With PET-MAD-S 1.6 (machine-learned potential), we obtain for Ga2AlPAs2 in I-4m2 a lowest optical phonon frequency at Γ (imaginary shown as negative) of 85.40 1/cm.
Calculations on WMoS4 in P-6m2 (ε_biax = +1% in the (0001) plane) with PBE+D3(BJ) yield a lowest optical phonon frequency at Γ (imaginary shown as negative) of 33.56 1/cm, a relative permittivity ε_r (electronic contribution, averaged over directions) of 12.30 and a n_avg (long-wavelength limit, mean over directions) of 3.507.
With CHGNet 0.3.0 (machine-learned potential), we obtain for LiFeBiNbO6 in Pm a lowest optical phonon frequency at Γ (imaginary shown as negative) of 55.88 1/cm.
Calculations on LaInV2O8 in I-4m2 with PET-MAD-S 1.6 (machine-learned potential) yield a lowest optical phonon frequency at Γ (imaginary shown as negative) of -80.70 1/cm.
With GGA-PBE, we obtain for willemite-II Si3N4 (ε_biax = +3% in the (001) plane) a lowest optical phonon frequency at Γ (imaginary shown as negative) of 267.1 1/cm and a relative permittivity ε_r (electronic contribution, averaged over directions) of 4.795. Measurements on unstrained Si3N4 (phase not stated) find an electronic permittivity of 4.
Calculations on Zn2STe in P-4m2 (ε_biax = -2.25% in the (110) plane) with GGA-PBEsol yield a lowest optical phonon frequency at Γ (imaginary shown as negative) of 64.57 1/cm.
With GGA-PBE, we obtain for cubic K2SnBr6 in Fm-3m (-1.5% biaxial strain in the (110) plane, other dimensions held) a lowest optical phonon frequency at Γ (imaginary shown as negative) of -33.04 1/cm.
Calculations on RuNiSi2 in P21 (-3% uniaxial strain parallel to [001]) with MACE-MPA-0 (machine-learned potential) yield a lowest optical phonon frequency at Γ (imaginary shown as negative) of 107.6 1/cm.
Calculations on Ru5Pt3Ni2 in P2/m with MACE-MPA-0 (machine-learned potential) yield a lowest optical phonon frequency at Γ (imaginary shown as negative) of 75.83 1/cm.
With GGA-PBEsol, we obtain for NaHg3 in Pm-3m a lowest optical phonon frequency at Γ (imaginary shown as negative) of 41.79 1/cm.
Calculations on zinc blende AlP in F-43m (ε_biax = +0.8% in the (001) plane) with GGA-PBE yield a lowest optical phonon frequency at Γ (imaginary shown as negative) of 422.2 1/cm.
Calculations on YScGaN3 in I4mm (constrained to the YScInN3 lattice) with GGA-PBE yield a lowest optical phonon frequency at Γ (imaginary shown as negative) of -225.3 1/cm.
With GGA-PBEsol, we obtain for InGaO3 in R3c (ε_biax = -3% in the (0001) plane) a lowest optical phonon frequency at Γ (imaginary shown as negative) of 138.5 1/cm, a relative permittivity ε_r (electronic contribution, averaged over directions) of 4.581 and a n_avg (long-wavelength limit, mean over directions) of 2.140.
With GGA-PBEsol, we obtain for B2 RbCl (ε_biax = +1% in the (110) plane) a lowest optical phonon frequency at Γ (imaginary shown as negative) of 91.72 1/cm and a relative permittivity ε_r (electronic contribution, averaged over directions) of 2.733. As measured, unstrained RbCl (Fm-3m) has an electronic permittivity of 2.19.
Calculations on InGa3N2Sb2 in Cm with MACE-MPA-0 (machine-learned potential) yield a lowest optical phonon frequency at Γ (imaginary shown as negative) of 23.48 1/cm.
Calculations on In2GaAl2P5 in Cm with MACE-MPA-0 (machine-learned potential) yield a lowest optical phonon frequency at Γ (imaginary shown as negative) of 68.29 1/cm.